| Compound | Space group | System | Theory | Remark | Result |
|---|---|---|---|---|---|
| Bi2 Hg1(10-10) | P-3m1 | d_slab = 15.6 Å | HISS+SOC | doubtful: it includes the strain energy of another functional's geometry | surface energy 0.30 J/m² |
| Au2 Ba1 Ca2 | Cmc21 | - | PBEsol | - | volume 30.2 Å³ per atom |
| Ag2 Al1 Mn2 S6(110) | C2/m | d_slab = 9.7 Å | r²SCAN | doubtful: it includes the strain energy of another functional's geometry | surface energy 0.50 J/m² |
| Pt6AlGa | I-42m | - | r²SCAN | - | theoretical band gap 0.00 eV |
| O8 Ti3 W1 | Immm | neutral Ti monovacancy (VTi) (site 2 of 2), 36-atom supercell | HSE06 | - | density of states within about 0.4 eV of the Fermi level 0.104 states/eV per atom; spin polarisation near the Fermi level 58.77 %; net spin moment of the cell 2 μB; largest spin moment on one atom 0.349 μB |
| Ca2 O4 Sn1 | Pbam | substitutional Zn on the Sn site (ZnSn), on 1 of 4 sublattice sites | AK13 | - | net spin moment of the cell 2 μB; largest spin moment on one atom 0.276 μB |
| S4 Te2 V1 Zr2 | Cm | free-standing 2D crystal, 1-layer slab | r²SCAN+D3(BJ) | - | formation energy -1.25 eV per atom |
| Mg4Sc5Ni | P4/mmm | (101) surface, 12.6 Å film | HSE06 | doubtful | magnetic moment 0.09 μB per atom |
| Al1 Ga7 N5 P3 | Pm | - | HSE06 | - | theoretical gap between filled and empty levels 0.091 eV |
| At1 La1 S1 | R-3m | substitutional Cl on the S site (ClS), on 1 of 8 sublattice sites | DSH | - | theoretical widest gap near the Fermi level 2.776 eV; net spin moment of the cell 1 μB; largest spin moment on one atom 0.061 μB |
| Cr2 W1(10-10) | P63/mmc | d_slab = 8.2 Å | PBEsol | - | density of states within about 0.2 eV of the Fermi level 1.215 states/eV per atom |
| HCdOF | - | (010) film, about 11 Å thick (on the ordered crystal's own axes), with Br for the outermost F | N12-SX | - | theoretical smallest direct gap 2.657 eV |
| Li2MnF5 | C2/c | - | r²SCAN | - | largest spin moment on one atom 3.427 μB |
| Hf2S3Se | Pm | sheet, 1 layer | HSE06+D3 | - | ionization energy 6.60 eV |
| Co2 Fe3(110) | P4/mmm | d_slab = 7.9 Å | PBEsol | - | surface energy 2.74 J/m² |
| F5 K2 Mn1 | P4/mmm | - | r²SCAN | not the ground state | bulk modulus 27 GPa |